First-principles data

According to DFT (r2SCAN), BaLaAlO4 (space group I4mm) has a net magnetic moment μ of 0.00 μB per atom.
According to r2SCAN+U, trigonal CsVMoCl6 (space group P3m1) has a net magnetic moment μ of 0.67 μB per atom.
According to hybrid DFT (HSE06), ZnS2O7 (space group C2) has a net magnetic moment μ of 0.00 μB per atom.
At the DFT (PBE) level, orthorhombic LiBaLaTe3 (space group Cmcm) shows a net magnetic moment μ of 0.00 μB per atom.
According to DFT (PBE), orthorhombic HfFe2Si2 (space group Pbcm) has a net magnetic moment μ of 0.00 μB per atom.
According to r2SCAN+U, tetragonal CrGeNbO6 (space group P42nm) has a net magnetic moment μ of 0.00 μB per atom.
According to DFT (PBE), rhombohedral KCu3S2 (space group R-3m) has a net magnetic moment μ of 0.00 μB per atom.
According to r2SCAN+rVV10, trigonal LiTl2O2F3 (space group P-3m1) has a net magnetic moment μ of 0.00 μB per atom.
At the r2SCAN+rVV10 level, layered perovskite K2ZnF4 shows a net magnetic moment μ of 0.00 μB per atom.
According to r2SCAN+rVV10, rhombohedral CdPdCl6 (space group R-3) has a net magnetic moment μ of 0.00 μB per atom.
According to r2SCAN+D4, monoclinic BiBr3 (space group P21/c) has a net magnetic moment μ of 0.00 μB per atom.
At the r2SCAN+U+rVV10 level, TiOCl (space group Pmmn) shows a net magnetic moment μ of 0.00 μB per atom.
According to DFT (r2SCAN), monoclinic BaY(BO3)(CO3) (space group P21/m) has a net magnetic moment μ of 0.00 μB per atom.
At the DFT (PBE) level, MgSO4 (space group I-4) shows a net magnetic moment μ of 0.00 μB per atom.
According to rev-vdW-DF2, chalcopyrite LiGaSe2 has a net magnetic moment μ of 0.00 μB per atom.
According to r2SCAN+rVV10, Na2CdS2 (space group P2/m) has a net magnetic moment μ of 0.00 μB per atom.
According to r2SCAN+D4, monoclinic (PF3)(NH3) (space group Cm) has a net magnetic moment μ of 0.00 μB per atom.
According to DFT (PBE), hexagonal La3Co11Si4 (space group P-62m) has a net magnetic moment μ of 0.39 μB per atom.
According to r2SCAN+rVV10, cubic Tl2PbF6 (space group Fm-3m) has a net magnetic moment μ of 0.00 μB per atom.
At the r2SCAN+D4 level, triclinic As2I4·H2O (space group P1) shows a net magnetic moment μ of 0.00 μB per atom.
At the DFT (r2SCAN) level, hexagonal LiSn (space group P62) shows a net magnetic moment μ of 0.00 μB per atom.
According to DFT (r2SCAN), tetragonal KCo2Sb2 (space group I4/mmm) has a net magnetic moment μ of 0.00 μB per atom.
At the r2SCAN+U+rVV10 level, GaMoI2Br4 (space group Pmma) shows a net magnetic moment μ of 0.00 μB per atom.
At the hybrid DFT (HSE06) level, Be2CdAs2 (space group P-3m1) shows a net magnetic moment μ of 0.00 μB per atom.
At the DFT (r2SCAN) level, Ti2TcSi (space group Fm-3m) shows a net magnetic moment μ of 0.00 μB per atom.
According to DFT (r2SCAN), fluorite-type PtSn2 (space group Fm-3m) has a net magnetic moment μ of 0.00 μB per atom.
At the DFT (r2SCAN) level, monoclinic NiCo2Se4 shows a net magnetic moment μ of 0.00 μB per atom.
According to DFT (r2SCAN), tetragonal RbTl4F5 (space group I4/m) has a net magnetic moment μ of 0.00 μB per atom.
At the r2SCANh level, tetragonal Pb2ThTiO6 (space group P4mm) shows a net magnetic moment μ of 0.00 μB per atom.
According to r2SCAN+rVV10, orthorhombic FeTiO4 (space group Cmmm) has a net magnetic moment μ of 0.00 μB per atom.
At the r2SCAN+rVV10 level, trigonal MgHgI2 (space group P-3m1) shows a net magnetic moment μ of 0.00 μB per atom.
According to DFT (r2SCAN), monoclinic Ca2Fe3O8 (space group C2/m) has a net magnetic moment μ of 0.00 μB per atom.